crystal  symmetry  functional  remark  heat of formation [eV/atom]  expt.
BaCuGaGe2  I-4m2  r2SCAN+SOC  -  -0.38  -
Bi2STeF2  P3m1  rVV10  -  -1.27  -
rock salt GaAs  -  HSE  doubtful: it includes the strain energy of another functional's geometry  -0.05  GaAs (F-43m): formation enthalpy -71 kJ/mol (298 K)
PtGeSi  P4/nmm  r²SCAN  -  -0.36  -
Ti3W3Ge2Si  P-62m  rMS-RPBEl  -  -0.42  -
Ba2La4S5O3  Cm  r²SCAN  -  -2.78  -
NaMgRhH6  F-43m  GGA-PBEsol  -  -0.37  -
Lu6In2O  Fm-3m  r²SCAN  -  -0.94  -
BaZnS2O8  R-3  SCAN+rVV10  -  -2.14  -
YPtAs  P-6m2  PBEsol+SOC  -  -1.22  -
Cs2Rb2HFBr2  P2/m  SevenNet-0 (machine-learned potential)  -  -1.60  -
MgTaNi2  Fm-3m  GGA-PBEsol  -  -0.16  -
Ba3Sr3P3I2Cl  Cm  PET-OMat-S (machine-learned potential)  -  -1.56  -
Cd5S4Se  R3m  mBEEF  -  -0.74  -
NaLi2Se8S  Imm2  PBEsol+D3(BJ)  doubtful: it includes the strain energy of another functional's geometry  -0.35  -
MoTi5C4Si2  P3m1  SCAN  doubtful: it includes the strain energy of another functional's geometry  -0.83  -